{"compound": "KVS2O8", "space_group": "R-3", "system": "neutral S-site vacancy (v_S), 36-atom simulation cell", "method": "HSE06", "computed gap between filled and empty levels [eV]": 0.556, "net spin moment of the cell [μB]": 4, "largest spin moment on one atom [μB]": 1.893}
{"compound": "WTa2Ru5", "space_group": "Fmm2", "method": "PET-OMat-S (machine-learned potential)", "bulk modulus [GPa]": 261}